Simulation summary

Within HISS, a V_O–NH complex near the GeO2/Ge(001) interface (0.4 angstroms inside the GeO2 (amorphous) from interface 1) (remark: one site in one model; not checked against measurements) is found to have a binding energy (positive if bound) relative to a free NH radical (charge 0 before and after) of 4.84 eV, a binding energy (positive if bound) relative to a free NH radical (Fermi level at the VBM of Ge) of 4.84 eV, a binding energy (positive if bound) relative to a free NH radical (Fermi level at mid-gap of Ge) of 4.84 eV and a binding energy (positive if bound) relative to a free NH radical (Fermi level at the CBM of Ge) of 4.84 eV.

interstitial H near the a-La2O3/a-SiO2 interface (at a depth of 2.8 Å in amorphous La2O3 from interface 1, bonded to 1 La + 1 O for q = +1 and to 4 La for q = -1) was studied in TASK (remark: one site in one model; shallow levels aren't counted; its depth differs with its charge), where its stable charge with the Fermi level at the VBM of amorphous La2O3 equals 1 e and its stable charge with the Fermi level at the CBM of amorphous La2O3 equals -1 e.

Magnesium replacing silicon complexed with scandium replacing silicon in 4H-carborundum (P6_3mc) (4H polytype, charge 0, spin 3/2, on the hexagonal site of Si and the quasi-cubic site of Si, about Cs symmetry, nucleus: Si with 4 C at 1.82 to 1.89 Å, 1.82 Å from the atom with the most spin, mean of 2 alike) was studied in HSE06 (remark: the ground state is unsure; the isotropic part lacks core polarization), where its isotropic ²⁹Si hyperfine coupling a equals 9.77 MHz and its axial ²⁹Si hyperfine coupling b (A∥ = a + 2b) equals 0.19 MHz.

the third transition state in the aqueous cleavage of the Si-N bond of Si(OH)F2-NHSiH3 (a cluster model of silicon nitride) by HF2⁻ with NH4⁺ (3 further explicit waters, etchant at 1 mol/L, its parts already together, associative path; at this point: Si-O forms) was studied in ωB97M-V/SMD//B3LYP-D4, where its Si-N Wiberg bond order (bond to the leaving group) equals 0.44, its intrinsic atomic orbital charge on the central Si equals 1.97 e, its intrinsic atomic orbital charge on the leaving N equals -0.94 e and its Si-O Wiberg bond order (forming bond) equals 0.12.

Germanium replacing zirconium in monoclinic zirconium oxide (neutral defects, 1 × 10²⁰ cm⁻³, 300 K, RTA) was studied in r²SCAN + T-matrix and Boltzmann transport (remark: this method missed its lab check; the host's anharmonic force constants fit less well than usual), where its phonon frequency (below which 50% of the heat is carried) equals 2.7 THz and its phonon mean free path (below which 50% of the heat is carried) equals 24 nm.

Manganese replacing boron in boron nitride (BN) (F-43m) (net spin moment: 1 μB for charge +1, 2 μB for charge 0, metastable defect configuration for charge 0) was studied in HISS + one-dimensional multiphonon theory with HSE06 coupling (remark: a lower electronic state was found; other routes probably dominate; such values missed their lab check badly, and real capture can be far faster), where its direct multiphonon capture cross-section at 300 K (hole capture at charge 0) equals 1.3e-21 cm².

Within r²SCAN+rVV10, (001)-oriented polar orthorhombic HfO2 (space group Pca2_1) between short-circuited (110)-oriented molybdenum electrodes (8 cation planes thick, bcc Mo strained to fit the film, abrupt single-domain model, polarization counted from cubic fluorite, with 1/2 H added for each outermost cation at its top interface, polarized away from the top interface, at the interface that the polarization points away from) (remark: not checked against measurements) is found to have a distance from the film's outermost cations to the electrode's first plane of 2.92 Å, a buckling of the electrode's first plane of 0.23 Å, a Bader charge of the nearer half of the electrode of 4.69 e/nm², a mean Bader charge of the film's outermost H of -0.50 e, a mean Bader charge of the film's outermost O of -1.24 e and a greatest height of the film's H beyond its outermost cations of 1.93 Å.

Within LAK on r²SCAN geometries, an O atom (bonded to 2 In and 2 Ga; 3.36 Å from the defect) at an O vacancy (charge 0; the missing O was bonded to 3 In and 1 Ga; nearest metals In at 1.7 Å, In at 2.0 Å, In at 2.4 Å, Ga at 2.4 Å and Ga at 3.4 Å) in indium gallium oxide (amorphous, 1 In per 1 Ga) (remark: such values missed their lab check; a learned potential made the glass) is found to have a quadrupole coupling C_Q of ¹⁷O of -2.03 MHz.

An O atom (bonded to 1 In and 2 Ga; 3.59 Å from the defect) at an O vacancy with one H 2.8 Å away (charge -1; as H on metal; the missing O was bonded to 3 Ga; the metals nearest to the vacant site are Ga at 1.5 Å, Ga at 1.7 Å, Ga at 2.2 Å, Ga at 3.2 Å and Ga at 3.3 Å) in indium gallium oxide (amorphous, 1 In per 5 Ga) was studied in r²SCAN (remark: not checked against measurements; a learned potential made the glass; metals trap two of the electrons, and in HSE06 such forms are almost never as stable as charge +1; without the cell's charged background, about 0.2 eV higher per unit of positive charge; with the core hole its sign may differ), where its initial-state O 1s binding-energy shift (relative to its element's mean in the defect-free film) equals -0.61 eV and its initial-state O 1s binding-energy shift (relative to the same atom without the defect) equals 0.25 eV.

Within r²SCAN+rVV10//rev-vdW-DF2, Ru(C2H4)F4* on Al/Ru-terminated RuAl(110) (remark: the same calculation in rev-vdW-DF2 missed its lab check; some starts fell apart, so it may be short-lived; the slab's lower magnetic state isn't used) is found to have a formation energy (against Ru(s), CH4(g), HF(g) and H2(g)) of 0.05 eV.

Within r²SCAN+rVV10//rev-vdW-DF2, Al(CH3)3 at Al-terminated TiAl(110) (γ phase) precovered by 17.5 F per nm² (slab area 1.37 × 10⁻¹⁴ cm² per cell) (remark: the same calculation in rev-vdW-DF2 missed its lab check on clean surfaces; the surface itself rearranges; an adsorbed state may be short-lived; the layer has a lower arrangement that the search missed; the search may have missed a lower arrangement of the layer; may include a further rebuilding of the surface; the slab's lower magnetic state isn't used; it binds differently on the clean surface) is found to have a change in adsorption energy from the clean surface (positive if weaker) of 0.30 eV.

A Zn atom (bonded to 4 O; 3.41 Å from the defect) at an O vacancy holding two H (charge 0; as two H on metals; the missing O was bonded to 1 In and 3 Zn; nearest metals Zn at 1.9 Å, Zn at 2.0 Å, In at 2.1 Å, Zn at 2.7 Å and Zn at 2.9 Å) in indium zinc oxide (amorphous, 1 In per 2 Zn) was studied in r²SCAN (remark: such values missed their lab check; a learned potential made the glass), where its quadrupole coupling C_Q of ⁶⁷Zn equals 19.8 MHz and its field-gradient asymmetry η equals 0.09.

Sr on Y's site in rhombohedral YOF (R-3m) (in the growth that favours it most, with chemical potentials relative to the elements of -5.69 eV for Sr and -8.04 eV for Y) was studied in r²SCAN with HSE06 band edges (remark: not checked against measurements), where its formation energy with Fermi level at valence band top (charge +1) equals 1.21 eV, its formation energy with Fermi level at valence band top (charge -1) equals 3.46 eV and its formation energy with Fermi level in mid gap equals 0.14 eV.

Within PBEsol, the band of the skeletal bend at N bonded to two C and Si (the higher in wavenumber of 2 such; one mode per cell) at the reacting site before the step O-H* + O-SiH2(NEt2)* → (O)2SiH2* + HNEt2 (earlier: SiH2(NEt2)2 binds at O-H and loses NEt2 as HNEt2) on amorphous InGaZnO4 with 6.9 OH per nm² (1.2 nm² cell) (remark: not checked against measurements; one small patch, and a learned potential made the glass) is found to have an infrared intensity (per cell, field normal to the surface) of 0.2 km/mol.

Within RPBE//rev-vdW-DF2, Si2Cl6 on Si-terminated Mo3Si(110) with 5.2 I atoms per nm² preadsorbed (slab area 1.35 × 10⁻¹⁴ cm² per cell) (remark: the same calculation in rev-vdW-DF2 missed its lab check on clean surfaces) is found to have an adsorption energy (negative if bound) of 0.39 eV.

niobium cluster (n = 4) on a bare ZrN(100) substrate (lowest-lying isomer found, unreacted with the support) was studied in RPBE (remark: the same calculation in r2SCAN+rVV10 missed its lab check), where its binding energy per atom against isolated adatoms (positive if bound) equals 1.58 eV, its energy to detach one atom as an isolated adatom equals 3.00 eV, its energy per atom relative to the bulk metal equals 1.39 eV, its binding energy per atom against free atoms (positive if bound) equals 5.00 eV and its energy to split into adsorbed clusters of 2 and 2 atoms equals 2.20 eV.

Within r²SCAN+rVV10, the etch step *SH + *SH → *S + H2S(g) (H2S forming from SH and a neighbouring SH; once the site has reacted with 2 HCl) on bare zinc-blende ZnS(110) (1.22 nm² cell) (remark: the path doesn't form the gaseous product; the saddle covers only a later part of the step) is found to have a Bader charge of the reacting H atom at the transition state of 0.24 e.

Bromine diffusing interstitially in IrAl (Pm-3m) (Br surrounded by 4 Al and 2 Ir at the rate-determining saddle point for three-dimensional diffusion) was studied in r²SCAN (remark: the real crystal is probably full of vacancies, unlike this ideal one), where its Bader charge of Br equals -0.92 e and its Bader volume of Br equals 16.2 Å³.

An O atom (bonded to 2 Ga and 2 Zn; 2.80 Å from the defect) at interstitial H (charge -1; as H on metal; nearest metals Ga at 1.6 Å, Ga at 2.7 Å, Ga at 2.9 Å, Zn at 3.2 Å and Zn at 3.4 Å) in amorphous indium gallium zinc oxide with an atomic ratio of In:Ga:Zn = 1:2:1 was studied in r²SCAN (remark: not checked against measurements; a learned potential made the glass; usually not the lowest form at this charge; without the cell's charged background, about 0.2 eV higher per unit of positive charge; with the core hole its sign may differ), where its initial-state O 1s binding-energy shift (relative to its element's mean in the defect-free film) equals 0.14 eV and its initial-state O 1s binding-energy shift (relative to the same atom without the defect) equals -0.42 eV.

Ga on C's site in C (Fd-3m) (charge 0, spin 1/2, about C3v symmetry) was studied in HSE06, where its net spin on all the C atoms equals 0.92 electrons and its net spin on all the Ga atoms equals 0.08 electrons.

Within RPBE, a Rh adatom on Mo(211) (remark: the same calculation in r2SCAN+rVV10 missed its lab check on metal adatoms) is found to have an adsorption energy from the free atom (negative if bound) of -5.562 eV.

A Si atom (bonded to 3 H and Si) of intact adsorbed Si2H6 on clean m-HfO2(-111) (coverage = 0.76/nm2) was studied in PBEsol ΔSCF on r²SCAN+rVV10 geometries (remark: its lab check passed, but had no case like this; at best metastable, as a reacted form is lower), where its core-level Si 2p3/2 binding energy (from the vacuum level of the adsorbate-free surface, calibrated to one measured line) equals 104.90 eV.

The etch step (*O)3Si(OH) + HF(g) + NH3(g) → (*O)3SiF + H2O(g) + NH3(g) (HF replacing OH, with NH3 as the proton's relay) on amorphous SiO2 (4.1 OH/nm²) (initial Si site coordination: 4 O at 1.60/1.63/1.64/1.64 Å, A_cell = 1.45 nm²) was studied in rev-vdW-DF2//r²SCAN+rVV10 (remark: not checked against measurements; a proton is already shared or passed in the adsorbed state; one patch of a glass that a learned potential made; one site of one small amorphous model; the surface is metastable, as it has a lower form), where its co-adsorption energy of both molecules before reaction (negative if bound) equals -1.82 eV.

Within r²SCAN, interstitial Ca in WN (Pm-3m) is found to have a Bader charge of Ca of 1.24 e, a magnetic moment of Ca of 0 μB, a relaxation volume of 10.8 Å³ and a shortest Ca-N distance of 2.17 Å.

Cu replacing Al at the coincidence heterointerface of NiAl(110) and the Ta-terminated (0001) face of WC-prototype TaN (solute in place of Al, 3.2 Å away from the interface plane, areal density one solute per 1.51 nm², 13:20 cell matching, rotation angle 16.1°, TaN in-plane strains of 1.5% and -0.6%) was studied in r²SCAN (remark: not checked against measurements; an idealized interface, with no sites tried inside the TaN), where its segregation energy from a substitutional site in bulk NiAl (negative if bound) equals -0.21 eV.

A Cl atom (bonded to Ta, and to Co of the surface; one of 2 alike) of intact adsorbed TaCl5 on bare Co(0001) (coverage 1.19 per nm²) was studied in RPBE ΔSCF on r²SCAN+rVV10 geometries (remark: not checked against measurements), where its core-level Cl 2p3/2 binding-energy shift (relative to Cl bonded to Ta in gaseous TaCl5, a mean over 5 such atoms, after adding the adsorbate-free surface's work function) equals -2.26 eV.

gaseous NMe3 (name: trimethylamine) was studied in binary-encounter-Bethe (BEB) theory on G0W0 levels//ωB97X-D3(BJ) (remark: not checked against measurements), where its electron-impact ionization rate coefficient (Maxwellian electrons, kT = 2 eV) equals 3e-16 m³/s, its electron-impact ionization rate coefficient (Maxwellian electrons, kT = 3 eV) equals 2.2e-15 m³/s, its electron-impact ionization rate coefficient (Maxwellian electrons, kT = 5 eV) equals 1.4e-14 m³/s and its electron-impact ionization rate coefficient (Maxwellian electrons, kT = 10 eV) equals 7.8e-14 m³/s.

Within r²SCAN+rVV10, the reaction La-O + NH3 → La-NH2 + H-O of one molecule with one La-O bond in a-La2O3 (at a typical 2.46 Å La–O bond (attacked La with CN = 7 to O, leaving O bound to 4 La, angles 104°, 106° and 135° to the bond), final state) (remark: a learned potential made the glass; other bonds change too; the attacked bond doesn't fully break) is found to have a distance from the attacked La to the leaving O of 2.65 Å, a distance from the attacked La to the molecule's N of 2.79 Å, a distance from the molecule's N to the transferred H of 3.81 Å and a distance from the leaving O to the transferred H of 0.99 Å.

Sr-doped polar orthorhombic (Pca2_1) ZrO2 with Sr on 3.12% of cation sites, compensating vacancies on 1.56% and uncompensated vacancies on 3.12% of the O sites (stress-free, single Zr31SrO61 special quasirandom structure, collective polarization reversal through the Pbcm intermediate with oxygen crossing the cation planes) was studied in PBEsol (remark: the same calculation in r2SCAN+rVV10 missed its lab check; real films switch at far lower fields), where its intrinsic coercive field from the path's steepest slope (forward) equals 13.6 MV/cm and its intrinsic coercive field from the path's steepest slope (backward) equals 13.1 MV/cm.

The etch step (*Si)2SiF2 + Cl(g) → (*Si)SiClF2 + *Si• (Cl• breaking the Si-Si back bond; once the site has reacted with 1 F2) on Si(100)-(2×1), with one F on each dimer atom (1.18 nm² cell) was studied in HSE06-D3(BJ)//r²SCAN+rVV10 (remark: not checked against measurements; the path was followed in a higher electronic state; without the halogen atom's spin-orbit coupling), where its reaction energy (from the separated reactants to the product) equals -2.03 eV.

the elementary step HCOOH* → HCOO* + H* on EtCp-covered Ir(111) (1.2 EtCp nm⁻²) (slab area 1.61 × 10⁻¹⁴ cm² per cell) was studied in rev-vdW-DF2 (remark: this method missed its lab check on clean surfaces' barriers), where its activation barrier from the adsorbed reactant equals 0.17 eV and its reverse activation barrier from the separately adsorbed products equals 0.80 eV.

Cu-site Na in amorphous Cu50Zr50 (mean value over the sites sampled) was studied in PBEsol on r²SCAN geometries (remark: not checked against measurements; a learned potential made the glass; some hops differ from the host atom's; only 1 site gave a value; sites were chosen for an easy hop of the host's atom), where its binding energy to a neighbouring Cu vacancy (positive if they attract) equals 0.24 eV.